Simulation summary

Formula & Space group & System & Functional & Remark & Result & measured \\
\hline
Bi$_3$Al$_2$In & P3m1 & - & DFT (PBEsol) & doubtful & G$_H$ 12.71 GPa; Young's modulus (Voigt–Reuss–Hill average) 34.51 GPa; elastic stiffness coefficient c$_{11}$ 55.96 GPa; elastic stiffness coefficient c$_{12}$ 40.37 GPa; elastic stiffness coefficient c$_{13}$ 24.03 GPa; elastic stiffness coefficient c$_{33}$ 74.59 GPa & - \\
ordered Ge$_{0.1}$Si$_{0.9}$ & R3m & - & MACE-MPA-0 (machine-learned potential) & - & G$_H$ 47.95 GPa; Young's modulus (Voigt–Reuss–Hill average) 121.0 GPa; elastic stiffness coefficient c$_{11}$ 159.8 GPa; elastic stiffness coefficient c$_{12}$ 53.11 GPa; elastic stiffness coefficient c$_{13}$ 40.86 GPa; elastic stiffness coefficient c$_{33}$ 170.6 GPa & - \\
NbTaCs$_2$O$_6$ & P4/mmm & - & DFT (PBEsol) & - & G$_H$ 123.5 GPa; Young's modulus (Voigt–Reuss–Hill average) 303.7 GPa; elastic stiffness coefficient c$_{11}$ 369.7 GPa; elastic stiffness coefficient c$_{12}$ 96.04 GPa; elastic stiffness coefficient c$_{13}$ 95.92 GPa & - \\
Al$_3$PAs$_2$ & P3m1 & - & PET-OMat-S (machine-learned potential) & - & G$_H$ 41.88 GPa; Young's modulus (Voigt–Reuss–Hill average) 105.2 GPa; elastic stiffness coefficient c$_{11}$ 134.9 GPa; elastic stiffness coefficient c$_{12}$ 44.24 GPa; elastic stiffness coefficient c$_{13}$ 35.83 GPa; elastic stiffness coefficient c$_{33}$ 145.8 GPa & - \\
PdAs2 & C2/c & - & PET-OMat-S (machine-learned potential) & - & G$_H$ 33.31 GPa; Young's modulus (Voigt–Reuss–Hill average) 87.08 GPa; Poisson's ratio (Voigt–Reuss–Hill average) 0.307; longitudinal wave speed c$_L$ in a polycrystal 4.162 km/s; transverse wave speed c$_T$ in a polycrystalline solid 2.197 km/s; Debye characteristic temperature from elastic data 266.9 K & - \\
TiSi$_4$C$_5$ & R3m & - & PET-MAD-S 1.6 (machine-learned potential) & - & G$_H$ 135.8 GPa; Young's modulus (Voigt–Reuss–Hill average) 331.5 GPa; elastic stiffness coefficient c$_{11}$ 424.3 GPa; elastic stiffness coefficient c$_{12}$ 105.6 GPa; elastic stiffness coefficient c$_{13}$ 62.97 GPa; elastic stiffness coefficient c$_{33}$ 463.7 GPa & - \\
wurtzite Si$_{0.5}$Ge$_{0.5}$ & P6$_3$mc & - & DFT-LDA & - & G$_H$ 62.03 GPa; Young's modulus (Voigt–Reuss–Hill average) 150.0 GPa; elastic stiffness coefficient c$_{11}$ 179.4 GPa; elastic stiffness coefficient c$_{12}$ 46.63 GPa; elastic stiffness coefficient c$_{13}$ 29.29 GPa & - \\
HgZn3S2Se2 & Cm & - & MACE-MPA-0 (machine-learned potential) & - & G$_H$ 22.25 GPa; Young's modulus (Voigt–Reuss–Hill average) 58.92 GPa; Poisson's ratio (Voigt–Reuss–Hill average) 0.324; longitudinal wave speed c$_L$ in a polycrystal 3.954 km/s; transverse wave speed c$_T$ in a polycrystalline solid 2.018 km/s; Debye characteristic temperature from elastic data 235.0 K & - \\
InP & R-3m & - & GFN1-xTB (tight binding) & - & G$_H$ 18.62 GPa; Young's modulus (Voigt–Reuss–Hill average) 49.73 GPa; elastic stiffness coefficient c$_{11}$ 66.71 GPa; elastic stiffness coefficient c$_{12}$ 34.68 GPa; elastic stiffness coefficient c$_{13}$ 36.70 GPa; elastic stiffness coefficient c$_{33}$ 120.3 GPa & InP (F-43m): shear modulus 33 GPa; InP (zincblende, F-43m): Young's modulus 93.8 GPa (isotropic polycrystal average) \\
Mg4SSeTe2 & Amm2 & - & PET-OMAD-S (machine-learned potential) & - & G$_H$ 12.62 GPa; Young's modulus (Voigt–Reuss–Hill average) 34.31 GPa; highest zone-center phonon frequency of the computed cell 307.4 cm-1; energy relative to the ordered Pmm2 structure 5.002 meV atom⁻¹ & - \\
SnSi$_5$C$_3$Ge$_3$ & Cm & - & SevenNet-0 (machine-learned potential) & - & G$_H$ 36.40 GPa; Young's modulus (Voigt–Reuss–Hill average) 97.24 GPa; Poisson's ratio (Voigt–Reuss–Hill average) 0.336; longitudinal wave speed c$_L$ in a polycrystal 5.716 km/s; transverse wave speed c$_T$ in a polycrystalline solid 2.843 km/s; Debye characteristic temperature from elastic data 378.8 K & - \\
AlIn$_2$N$_3$ & Immm & lattice fixed to that of Sc$_2$AlN$_3$ & PET-MAD-S 1.6 (machine-learned potential) & - & G$_H$ 166.2 GPa; Young's modulus (Voigt–Reuss–Hill average) 421.6 GPa; Poisson's ratio (Voigt–Reuss–Hill average) 0.268; longitudinal wave speed c$_L$ in a polycrystal 8.105 km/s; transverse wave speed c$_T$ in a polycrystalline solid 4.562 km/s; Debye characteristic temperature from elastic data 693.5 K & - \\